Simulation summary

Crystal; Symmetry; Theory; Result
La2Rh3Ga2; Cmcm; r²SCAN; "5d-projected local density of states at the Fermi level per eV per lanthanum atom 0.31; 4f-projected local density of states at the Fermi level per eV per lanthanum atom 0.065; 4d-projected local density of states at the Fermi level per eV per rhodium atom 0.46; 4s-projected local density of states at the Fermi level per eV per gallium atom 0.045; 4p-projected local density of states at the Fermi level per eV per gallium atom 0.36"
MoRh2Pt4; C2/m; r²SCAN; "4d-projected local density of states at the Fermi level per eV per molybdenum atom 0.67; 4d-projected local density of states at the Fermi level per eV per rhodium atom 0.92; 5d-projected local density of states at the Fermi level per eV per platinum atom 0.72"
Li2AuSb; F-43m; r²SCAN; "5d-projected local density of states at the Fermi level per eV per gold atom 0.017; 5s-projected local density of states at the Fermi level per eV per antimony atom 0.026; 5p-projected local density of states at the Fermi level per eV per antimony atom 0.076"
Pt6Cu5In; P2/m; r²SCAN; "5d-projected local density of states at the Fermi level per eV per platinum atom 0.40; 3d-projected local density of states at the Fermi level per eV per copper atom 0.24; 5s-projected local density of states at the Fermi level per eV per indium atom 0.089; 5p-projected local density of states at the Fermi level per eV per indium atom 0.20"